Simulation summary

rhombohedral ScZn3AlO6 (#160), point defect Ga_Zn (site 2 of 3), on 1 of 12 sublattice sites / PBEsol+U / calculated widest gap near the Fermi level: 2.542 eV / calculated gap between filled and empty levels: 0.000 eV
orthorhombic InGaSSe (#31), (100) face, t_film = 3.9 Å / HSE06+D3(BJ) / electron affinity: 4.18 eV
orthorhombic YTaN2O (#26), (110) face, t_film = 9.4 Å / HSEsol (remark: doubtful: it includes the strain energy of another functional's geometry) / surface energy: 1.57 J/m²
hexagonal Zr3Ir2AuAl3 (#189) / DFT (PBEsol) / lowest optical phonon at the zone centre (negative if imaginary): 97.47 cm⁻¹
CdSiP2 chalcopyrite, point defect Sb_Cd, on 1 of 8 sublattice sites / r2SCAN meta-GGA (remark: doubtful) / substitution energy: 2.83 eV
monoclinic Hf6ZrCN6 (#8), point defect S_N (site 2 of 6), on 1 of 18 sublattice sites / r2SCAN+SOC / density of states within about 0.4 eV of the Fermi level: 0.278 states/eV per atom
rhombohedral Ni2CuAl4 (#166), (11-20) face, t_film = 8.1 Å / DFT (PBEsol) / surface energy: 1.63 J/m²
orthorhombic CaMo2O4 (#74), point defect W_Mo, on 1 of 8 sublattice sites / r2SCAN meta-GGA / substitution energy: 0.87 eV
SrY3Zn4 (P4/mmm), neutral H interstitial, 32-atom cell / r2SCAN meta-GGA / largest shift of a host atom: 0.079 Å
tetragonal VRuAg2 (#129), point defect Ru_Ag⁰ (next to 8 Ag and 4 Ru), 32-atom supercell, elemental reference states / MS-B86bl (remark: doubtful: it includes the strain energy of another functional's geometry) / formation energy: 1.24 eV
hexagonal Mg2Mo3O8 (#186), point defect Bi_Mg (6-fold site), on 1 of 4 sublattice sites / r2SCAN+D3(BJ) (remark: doubtful: this method may have relaxed the cell to another structure than the given one) / calculated widest gap near the Fermi level: 0.780 eV / calculated gap between filled and empty levels: 0.000 eV
tetragonal Ti2TaNbN4 (#139) / DFT (PBEsol) / volume: 9.9 Å³ per atom
Y4Pd3Cu (Pmm2), neutral Y vacancy (next to 1 Cu and 6 Pd), 32-atom cell / r2SCAN+D3(BJ) / density of states within about 0.4 eV of the Fermi level: 0.646 states/eV per atom
LiLuF4 (I41/a) / r2SCAN+SOC / formation energy: -4.01 eV per atom
monoclinic Hg2InSe (#12) / r2SCAN meta-GGA (remark: doubtful: it includes the strain energy of another functional's geometry) / formation energy: -0.27 eV per atom
tetragonal Y5Sc3 (#99) / TASK / density of states within about 0.4 eV of the Fermi level: 1.567 states/eV per atom